Simulation summary

- AlTa [P4/mmm], +1% uniaxial strain along [001]: PET-OMat-S (machine-learned potential) volume 16.9 Å³/atom
- ScSbO4 [I-4]: r2SCAN volume 26.6 Å³/atom